Computed values

| Crystal | Symmetry | System | Functional | Remark | Result |
|---|---|---|---|---|---|
| amorphous In-Zn oxide (In:Zn = 1:2) | - | O atom (bonded to 2 In and 2 Zn at 1.95 to 2.31 Å), defect-free, quenched sample 3 | r²SCAN | such values missed their lab check; a learned potential made the glass | ¹⁷O QCC (C_Q) 2.55 MHz; asymmetry parameter η of the electric field gradient tensor 0.27 |
| A-type La2O3 | - | germanium replacing lanthanum neighboring germanium replacing lanthanum, charge -1, spin 1/2, about C1 symmetry, nucleus: O with 1 Ge at 1.82 Å and 3 La at 2.51 to 2.74 Å, 1.82 Å from the atom with the most spin | r2SCAN on HSE06 geometries | this charge is never the stable one | eQV_zz/h at the ¹⁷O nucleus -5.14 MHz; spin density integrated over the atom's Voronoi cell 0.108 electrons |
| transition state of chlorine in-diffusion at the (100) surface of copper | - | 1.7 Cl·nm⁻², surface ⇄ 2.15–4.3 Å subsurface, most stable sites | rev-vdW-DF2 | the saddle leads to a state with a displaced host atom | vertical offset of Cl above the highest atoms of the clean substrate -3.39 angstrom; shortest Cl–Cu distance 2.17 angstrom; q_Bader(Cl) -0.60 e |
| Co at the symmetric Σ9 (114)[1-10] tilt GB in Ir (fcc) | - | replacing Ir, 0.8 solute atoms per nm² | PBEsol + Landauer transport | the same calculation in r2SCAN missed its lab check on pure metals' clean boundaries; a lower structure may exist; what a magnetic solute adds depends strongly on the functional; the functionals differ on the solute's moment; may not be converged | impurity-induced excess boundary resistance (resistance × area) 0.001 fΩ m²; RA product 0.544 fΩ m²; mean electron reflectivity 52.9 %; ballistic Landauer conductance per unit area 0.9711 ×10¹⁵ S/m² |
| BeSe | F-43m | brittle cleavage parallel to the (111) crystallographic plane, split across an interplanar gap of 2.24 Å, exposing beryllium on one face and selenium on the opposite face | r²SCAN | not checked against measurements; may depend on the slab's thickness | relaxed work of separation W_sep in the 1×1 surface cell (both surfaces combined) 3.49 J m⁻²; sum of the unrelaxed surface energies of the two cleavage faces (γ1 + γ2) 3.75 J m⁻²; ideal work of separation per severed bond (no relaxation) 2.71 eV |
| amorphous 1:4:1 indium-gallium-zinc oxide | - | Ga atom (bonded to 5 O at 1.86 to 2.07 Å), no defects, quench #7 | r²SCAN | such values missed their lab check; a learned potential made the glass | ⁷¹Ga quadrupole coupling constant (C_Q) -14.3 MHz; asymmetry parameter η of the electric field gradient tensor 0.47 |
| alpha-cristobalite SiO2 (101) surface carrying 4.9 × 10¹⁴ single silanols/cm² | - | band of the bend of OH bonded to Sn (mixed with the bend of OH bonded to Si; one mode per cell) at the reacting site after the step Sn-O-H* + HfCl4 → Sn-O-HfCl3* + HCl (earlier: SnCl4 binds at O-H and loses Cl as HCl, then H2O replaces the grafted group's Cl with OH, releasing HCl (three times)), cell area 1.6 nm² | PBEsol | not checked against measurements; the product may have lower forms | per-cell infrared absorption intensity for light polarized normal to the surface 0.0 km/mol |
| 3C-SiC | F-43m | P on Si's site next to interstitial H, 3C polytype, charge 0, C3v symmetry | RPBE at r2SCAN's lattice | the defect has a further local mode, which wasn't calculated | d(P–H) at the defect 1.757 angstrom |